DFT results

We ran r2SCAN meta-GGA on ZnSr2Te2F2 (P-4m2, no. 115) (under biaxial strain of +1.2% in the (100) plane) (remark: without LO-TO splitting) and found that its top zone-centre optical mode is 275 cm-1.
We ran r2SCAN meta-GGA on potassium hydride (KH) (R3m, no. 160) (remark: without LO-TO splitting) and found that its top zone-centre optical mode is 812 cm-1.
When In3Rh2 (P-3m1, no. 164) (uniaxial ε_[0001] = -2.4%, ε⊥ = 0) is calculated with PET-OMat-S (machine-learned potential) (remark: without LO-TO splitting), the top zone-centre optical mode is 214 cm-1.
We ran HSE06 hybrid DFT on CoHfGe2 (P4/nmm, no. 129) (under biaxial strain of +4.5% in the (110) plane) (remark: without LO-TO splitting) and found that its top zone-centre optical mode is 319 cm-1.